Simulation summary

| Compound | Symmetry | Theory | Remark | Mean atomic volume [Å³ per atom] |
|---|---|---|---|---|
| InAlTe3 | Cc | PET-OMAD-S (machine-learned potential) | - | 32.9 |
| Al2SnI4Br2 | P1 | HSE06+D3 | - | 40.9 |
| TiPd2In | P6_3/mmc | DFT-PBEsol | - | 17.0 |
| Cs2NiBi2 | Cmcm | DFT-PBEsol | - | 37.7 |
| NiAl4 | I4/mmm | EAM (force field) | - | 14.3 |
| Cu4Cd3SnBi4 | P-43m | MS-PBEl | - | 22.8 |
| Ta8Pd | I4/mmm | HSE03 | - | 17.7 |
| Nb2CrRuN2 | P4mm | DFT-PBEsol | - | 11.3 |
| MnFeS3 | P2_1/m | DFT (r2SCAN) | doubtful | 17.2 |
| CsGaC2O6 | P-1 | hybrid DFT (HSE06) | - | 13.8 |
| YAu3Ga2 | C2/m | PET-MAD-S 1.6 (machine-learned potential) | - | 18.9 |
| Ca4InSb | P4/mmm | DFT (r2SCAN) | - | 35.8 |